Computed values

| compound | symmetry | system | expt. | theory | result |
|---|---|---|---|---|---|
| trigonal CdF2 | P3121 | - | CdF2 (C1 (fluorite), Fm-3m): refractive index 1.56 (at 589 nm); CdF2 (fluorite, Fm-3m): electronic permittivity 2.4 | PBEsol | lowest optical phonon at the zone centre (negative if imaginary) 47.71 cm⁻¹; mean electronic relative permittivity 3.153; long-wavelength refractive index (mean over directions) 1.776; birefringence (extraordinary less ordinary index) 0.004 |
| Ga7P6As | R3m | - | - | PET-MAD-S 1.6 (machine-learned potential) | lowest optical phonon at the zone centre (negative if imaginary) 41.61 cm⁻¹ |
| delafossite LuAgO2 | - | - | - | PBEsol | lowest optical phonon at the zone centre (negative if imaginary) 78.08 cm⁻¹; mean electronic relative permittivity 5.377; long-wavelength refractive index (mean over directions) 2.319; birefringence (extraordinary less ordinary index) -0.092 |
| NiSi2 | Fm-3m | -2.4% uniaxial strain along [001] | - | MACE-MPA-0 (machine-learned potential) | lowest optical phonon at the zone centre (negative if imaginary) 261.5 cm⁻¹ |
| PtAl2 | P4/mmm | - | - | r2SCAN | lowest optical phonon at the zone centre (negative if imaginary) 144.0 cm⁻¹ |
| rhombohedral GaBPAs | R3m | - | - | PET-MAD-S 1.6 (machine-learned potential) | lowest optical phonon at the zone centre (negative if imaginary) 121.0 cm⁻¹ |
| trigonal SnZnSSe | P3m1 | - | - | PET-OMat-S (machine-learned potential) | lowest optical phonon at the zone centre (negative if imaginary) 31.31 cm⁻¹ |
| cubic Li2S | - | (001) in-plane biaxial strain of -1% | - | PBEsol | lowest optical phonon at the zone centre (negative if imaginary) 343.6 cm⁻¹; mean electronic relative permittivity 3.977; long-wavelength refractive index (mean over directions) 1.994; birefringence (extraordinary less ordinary index) 0.003 |